We ran r2SCAN on MoB (I4_1/amd) (temp. 600 K) and found that its frequency at 50% cumulative lattice thermal conductivity is 149 cm⁻¹ and its frequency at 90% cumulative lattice thermal conductivity is 208 cm⁻¹.
When RbBe2PH2 (Cmcm) (at 600 K) is calculated with r2SCAN, the frequency at 50% cumulative lattice thermal conductivity is 156 cm⁻¹ and the frequency at 90% cumulative lattice thermal conductivity is 561 cm⁻¹.
When Pd2In (Pnma) (temp. 300 K) is calculated with r2SCAN, the frequency at 50% cumulative lattice thermal conductivity is 52 cm⁻¹ and the frequency at 90% cumulative lattice thermal conductivity is 131 cm⁻¹.
When Sr3Al2P4 (C2/c) (temp. 300 K) is calculated with r2SCAN, the frequency at 50% cumulative lattice thermal conductivity is 42 cm⁻¹ and the frequency at 90% cumulative lattice thermal conductivity is 118 cm⁻¹.
When LaB2O4Cl (P-1) (temp. 600 K) is calculated with r2SCAN, the frequency at 50% cumulative lattice thermal conductivity is 421 cm⁻¹ and the frequency at 90% cumulative lattice thermal conductivity is 940 cm⁻¹.
When K2YF5 (Pnma) (temp. 300 K) is calculated with r2SCAN, the frequency at 50% cumulative lattice thermal conductivity is 48 cm⁻¹ and the frequency at 90% cumulative lattice thermal conductivity is 191 cm⁻¹.
We ran r2SCAN+rVV10 on α-V2O5 (Pmmn) (at 300 K) and found that its frequency at 50% cumulative lattice thermal conductivity is 91 cm⁻¹ and its frequency at 90% cumulative lattice thermal conductivity is 368 cm⁻¹.
We ran r2SCAN+U on CoCrWO6 (P4_2nm) (temp. 600 K) and found that its frequency at 50% cumulative lattice thermal conductivity is 75 cm⁻¹ and its frequency at 90% cumulative lattice thermal conductivity is 243 cm⁻¹.
We ran r2SCAN on ZrV2Se4 (Cm) (at 300 K) and found that its frequency at 50% cumulative lattice thermal conductivity is 54 cm⁻¹ and its frequency at 90% cumulative lattice thermal conductivity is 120 cm⁻¹.
We ran r2SCAN+rVV10 on BaP (P-62m) (temp. 300 K) and found that its frequency at 50% cumulative lattice thermal conductivity is 37 cm⁻¹ and its frequency at 90% cumulative lattice thermal conductivity is 87 cm⁻¹.
When Cs2PbCl6 (Fm-3m) (temp. 300 K) is calculated with r2SCAN+rVV10, the frequency at 50% cumulative lattice thermal conductivity is 27 cm⁻¹ and the frequency at 90% cumulative lattice thermal conductivity is 67 cm⁻¹.
When CaPt3O6 (Cmmm) (temp. 600 K) is calculated with r2SCAN, the frequency at 50% cumulative lattice thermal conductivity is 75 cm⁻¹ and the frequency at 90% cumulative lattice thermal conductivity is 184 cm⁻¹.
We ran r2SCAN on ordered Mg0.5Zn0.5S (Pmn2_1) (temp. 600 K) and found that its frequency at 50% cumulative lattice thermal conductivity is 53 cm⁻¹ and its frequency at 90% cumulative lattice thermal conductivity is 136 cm⁻¹.
We ran r2SCAN on α-TiCr2 (temp. 300 K) and found that its frequency at 50% cumulative lattice thermal conductivity is 157 cm⁻¹ and its frequency at 90% cumulative lattice thermal conductivity is 257 cm⁻¹.
When Y2MgMnO6 (P2_1/c) (temp. 600 K) is calculated with r2SCAN+U, the frequency at 50% cumulative lattice thermal conductivity is 73 cm⁻¹ and the frequency at 90% cumulative lattice thermal conductivity is 252 cm⁻¹.
When B4TeO8 (C2/c) (at 600 K) is calculated with r2SCAN, the frequency at 50% cumulative lattice thermal conductivity is 107 cm⁻¹ and the frequency at 90% cumulative lattice thermal conductivity is 486 cm⁻¹.